DFT results

| Crystal | Space group | Method | Result |
|---|---|---|---|
| C₈H₁₀CuNS | R3 | r²SCAN+rVV10 | nitrogen 2p occupation number per atom 3.2; occupied N 2p band center relative to the valence band maximum -5.96 eV; hydrogen 1s occupation number per atom 0.6; occupied H 1s band center relative to the valence band maximum -6.61 eV; copper 3d occupation number per atom 9.8; occupied Cu 3d band center relative to the valence band maximum -1.62 eV |
| MnNi₃Al₄ | P4/mmm | DFT-r2SCAN | manganese 3d occupation number per atom 5.8; mean energy of the filled manganese 3d states measured from the Fermi level -2.37 eV; nickel 3d occupation number per atom 9.0; mean energy of the filled nickel 3d states measured from the Fermi level -2.44 eV; aluminum 3p occupation number per atom 2.4; mean energy of the filled aluminum 3p states measured from the Fermi level -4.39 eV |
| Y₂Ga₃Ge₂ | C2/m | DFT-r2SCAN | germanium 4s occupation number per atom 1.3; mean energy of the filled germanium 4s states measured from the Fermi level -8.92 eV; germanium 4p occupation number per atom 2.8; mean energy of the filled germanium 4p states measured from the Fermi level -3.34 eV |
| Na₂NiS₂ | Cmc2₁ | DFT-r2SCAN | nickel 3d occupation number per atom 8.7; occupied Ni 3d band center relative to the valence band maximum -1.44 eV; sulfur 3p occupation number per atom 5.0; occupied S 3p band center relative to the valence band maximum -3.14 eV |
| MgAg₆ | R3̄m | DFT-r2SCAN | silver 4d occupation number per atom 9.9; mean energy of the filled silver 4d states measured from the Fermi level -4.89 eV |
| NiRh₄ZnGa₂ | P4/mmm | DFT-r2SCAN | nickel 3d occupation number per atom 8.6; mean energy of the filled nickel 3d states measured from the Fermi level -2.49 eV; rhodium 4d occupation number per atom 8.5; mean energy of the filled rhodium 4d states measured from the Fermi level -2.67 eV; zinc 3d occupation number per atom 10; mean energy of the filled zinc 3d states measured from the Fermi level -7.25 eV |
| La₅Gd₃O₁₂ | P1 | DFT-r2SCAN | lanthanum 5d occupation number per atom 1.2; occupied La 5d band center relative to the valence band maximum -1.78 eV; lanthanum 4f occupation number per atom 0.2; occupied La 4f band center relative to the valence band maximum -0.87 eV; gadolinium 5d occupation number per atom 1.2; occupied Gd 5d band center relative to the valence band maximum -1.74 eV |
| HfAu4Al2 | R-3m | DFT-r2SCAN | hafnium 5d occupation number per atom 3.1; mean energy of the filled hafnium 5d states measured from the Fermi level -2.88 eV; gold 5d occupation number per atom 9.6; mean energy of the filled gold 5d states measured from the Fermi level -5.27 eV; aluminum 3p occupation number per atom 2.6; mean energy of the filled aluminum 3p states measured from the Fermi level -3.88 eV |
| Rb2Cd2Te2S | C2/m | r²SCAN+rVV10 | tellurium 5p occupation number per atom 5.1; occupied Te 5p band center relative to the valence band maximum -1.47 eV; sulfur 3p occupation number per atom 5.4; occupied S 3p band center relative to the valence band maximum -1.21 eV |
| Tm₂Cu(SO₄)₂(TeO₃)₂ | P1̄ | r²SCAN+U | thulium 5d occupation number per atom 1.1; occupied Tm 5d band center relative to the valence band maximum -3.70 eV; copper 3d occupation number per atom 9.2; occupied Cu 3d band center relative to the valence band maximum -2.91 eV; tellurium 5s occupation number per atom 1.4; occupied Te 5s band center relative to the valence band maximum -7.83 eV |
| Na₃InV₂O₈ | C2/m | DFT-r2SCAN | oxygen 2p occupation number per atom 4.9; occupied O 2p band center relative to the valence band maximum -1.85 eV |
| La₅AuIn₄ | P4/mmm | DFT-r2SCAN | lanthanum 5d occupation number per atom 2.2; mean energy of the filled lanthanum 5d states measured from the Fermi level -1.85 eV; lanthanum 4f occupation number per atom 0.1; mean energy of the filled lanthanum 4f states measured from the Fermi level -1.20 eV; gold 5d occupation number per atom 9.6; mean energy of the filled gold 5d states measured from the Fermi level -4.85 eV |